Calculated properties

[HSE06 (partly with r2SCAN force constants) + T-matrix and Boltzmann transport] wurtzite ZnO in P63mc, Co(Zn) defect, defect conc. 1E20/cm³, zero charge, 3 unpaired e⁻, directional avg. (remark: the same calculation in r2SCAN missed its lab check; leaves out scattering by the defect's spin or reorientation; the change in the bonds probably reaches beyond the atoms calculated): suppression of the phonon thermal conductivity at 300 K = 0.59 %, 300 K thermal resistivity rise due to defects = 0.11 m K/kW
[TASK] an N vacancy near the interface of SiO2 on the polar faces of Al0.25Ga0.75N, 5.9 Å into the Al0.25Ga0.75N from interface 2, the N face, (000-1), of Al0.25Ga0.75N against SiO2, at a site bonded to 2 Al + 2 Ga (remark: one site in one model; the same calculation in HSE06 missed its lab check): Et − Ev (+1/0), Al0.25Ga0.75N = 2.83 eV, Et − Ev (0/-1), Al0.25Ga0.75N = 3.11 eV
[rev-vdW-DF2] a-SiO2 (4.1 OH/nm²), band of the symmetric Si-O stretch of OH bonded to Si (mixed with the Si-O stretch of OH bonded to Si; one mode per cell), 1.5 nm² surface cell (remark: one small patch, and a learned potential made the glass): mean bond distance of the stretching bonds = 1.634 Å
[r2SCAN] amorphous In-Zn-O with In:Zn = 2:1, In atom (bonded to 5 O; 2.90 Å from the defect) at interstitial H (charge -1; as a hydroxyl; nearest metals Zn at 2.5 Å, In at 2.6 Å, In at 2.6 Å, Zn at 2.7 Å and In at 2.9 Å) (remark: not checked against measurements; a learned potential made the glass; it may ionize in a larger cell; metals trap two of the electrons, and in HSE06 such forms are almost never as stable as charge +1; includes a lasting rearrangement of the glass; without the cell's charged background, about 0.2 eV higher per unit of positive charge; with the core hole its sign may differ): initial-state indium 1s core-electron binding energy minus its mean value in the film without defects = 0.23 eV, initial-state ΔBE(In 1s) vs. the same atom without the defect = 0.21 eV